DFT results

the gas-phase reaction [In(SiH3)3]2 → 2 In(SiH3)3 was studied in ωB97M(2)//PBE0-D3(BJ) (remark: not checked against measurements), where its ΔH_diss(298 K) equals 71.2 kJ/mol.
the gas-phase reaction [BMe2F]2 → 2 BMe2F was studied in CCSD(T)//PBE0-D3(BJ) (remark: not checked against measurements; the dimer is a loose pair), where its ΔH_diss(298 K) equals 11.9 kJ/mol.
Within CCSD(T)//PBE0-D3(BJ), the gas-phase reaction [AlMe2(OtBu)]2 → 2 AlMe2(OtBu) (remark: not checked against measurements) is found to have a ΔH_diss(298 K) of 263.1 kJ/mol.
Within CCSD(T)//PBE0-D3(BJ), the gas-phase reaction [Mg(CF3)2]2 → 2 Mg(CF3)2 (remark: not checked against measurements; a species has a lower, rearranged form) is found to have a ΔH_diss(298 K) of 206.6 kJ/mol.